Si(111), with one F on each top Si atom, etch step (*Si)2SiF2 + HF(g) → (*Si)SiF3 + *SiH (HF breaking the Si-Si back bond; once the site has reacted with 1 F2), 1.15 nm² cell by transition-state theory on HSE06-D3(BJ)//r2SCAN+rVV10 with a ωB97M-V cluster correction (remark: r2SCAN+rVV10 missed its lab check on barriers; an adsorbed atom starts beneath the surface) => log10 r (r in s⁻¹ per free site) from the gas phase at 1 Torr, 25 °C -18.0, log10 r (r in s⁻¹ per free site) from the gas phase at 1 Torr, 250 °C -9.2, log10 r (r in s⁻¹ per free site) from the gas phase at 1 Torr, 600 °C -4.4, log10 of the unimolecular rate constant in s⁻¹ at 25 °C, adsorbed state to transition state -10.7
H-covered, 2×2-reconstructed InP(001) surface, reaction Ga(CH3)3(g) + H* → Ga(CH3)2* + CH4(g) (exchange with a surface group; the molecule's C atom bonds to the surface group's H atom, and the rest of the molecule stays on the surface) at a surface P atom, 1 H/dimer, cell area 1.39 nm² by transition-state theory on rev-vdW-DF2//r2SCAN+rVV10 (remark: not checked against measurements) => log10 r (r in s⁻¹ per free site), from the gas phase at 1 Torr and 400 °C -0.5, log10 r (r in s⁻¹ per free site), from the gas phase at 1 Torr and 550 °C -0.3, log10 r (r in s⁻¹ per free site), from the gas phase at 1 Torr and 700 °C -0.1, log10 of the rate coefficient in s⁻¹ for crossing the barrier out of the adsorbed state at 400 °C 6.2, log10 of the rate coefficient in s⁻¹ for crossing the barrier out of the adsorbed state at 550 °C 7.4, log10 of the rate coefficient in s⁻¹ for crossing the barrier out of the adsorbed state at 700 °C 8.2
clean silicon (001) surface with a 2×1 reconstruction, reaction SiH2Cl2(g) → SiHCl2* + H* (dissociative adsorption; SiHCl2 goes to the Ge atom and H to the Si atom) at the two atoms of one dimer (bare Si and bare Ge), surface cell area 2.36 nm² by transition-state theory on HSE06-D3(BJ)//r2SCAN+rVV10 (remark: r2SCAN+rVV10 missed its lab check on barriers) => log10 r (r in s⁻¹ per free site), from the gas phase at 1 Torr and 400 °C 2.5, log10 r (r in s⁻¹ per free site), from the gas phase at 1 Torr and 600 °C 2.2, log10 r (r in s⁻¹ per free site), from the gas phase at 1 Torr and 800 °C 2.1, log10 r (r in s⁻¹ per free site), from the gas phase at 1 Torr and 1000 °C 2.1, log10 of the rate coefficient in s⁻¹ for crossing the barrier out of the adsorbed state at 400 °C 8.9, log10 of the rate coefficient in s⁻¹ for crossing the barrier out of the adsorbed state at 600 °C 9.5
α-cristobalite SiO₂(101) surface with a single-silanol density of 4.9 nm⁻², reaction O-SiMe3* + MoO2Cl2 → O-MoO2Cl* + SiMe3Cl (inhibitor's displacement; following O-H* + SiMe3(NMe2) → O-SiMe3* + HNMe2; the grafted Si is bonded to one O of the surface), surface cell area 1.63 nm² by transition-state theory on ωB97M-V//r2SCAN+rVV10 (remark: not checked against measurements) => log10 r (r in s⁻¹ per free site), from the gas phase at 1 Torr and 100 °C -19.2, log10 r (r in s⁻¹ per free site), from the gas phase at 1 Torr and 200 °C -15.4, log10 r (r in s⁻¹ per free site), from the gas phase at 1 Torr and 300 °C -12.9, log10 r (r in s⁻¹ per free site), from the gas phase at 1 Torr and 400 °C -11.2, log10 of the rate coefficient in s⁻¹ for crossing the barrier out of the adsorbed state at 100 °C -15.3, log10 of the rate coefficient in s⁻¹ for crossing the barrier out of the adsorbed state at 200 °C -9.7